First-principles data

PBEsol ΔSCF on r²SCAN+rVV10 geometries run on amorphous Si3N4 with areal densities of 4.3 × 10¹⁴ NH2/cm² and 4.3 × 10¹⁴ NH/cm², surface N atom (bonded to N and 2 Si; 4.0 Å below the adsorbate-free surface's top heavy atom) beside reacted XeF2 (split into Xe (with no bond to the surface) and 2 × F (on Si)), surface coverage 0.86 nm⁻² (remark: its lab check passed, but had no case like this; one small patch, and a learned potential made the glass; the surface is metastable, as it has a lower form; other products may be lower) finished: core-level N 1s binding energy (from the vacuum level of the adsorbate-free surface, calibrated to one measured line) = 402.28 eV, core-level N 1s binding-energy shift (relative to the substrate's own line) = 1.12 eV
r²SCAN ΔSCF on r²SCAN+rVV10 geometries run on amorphous SiO2 with 4.1 OH per nm², N atom (in C8H26N4Zr; bonded to 2 C and Zr; one of 2 alike) of reacted Zr(NMe2)4 (turned into C8H26N4Zr (with H2 from the slab, on O)), coverage 0.69 per nm² (remark: its lab check passed, but had no case like this; one small patch, and a learned potential made the glass; the surface is metastable, as it has a lower form; other products may be lower) finished: core-level N 1s binding energy (from the vacuum level of the adsorbate-free surface, calibrated to one measured line) = 403.32 eV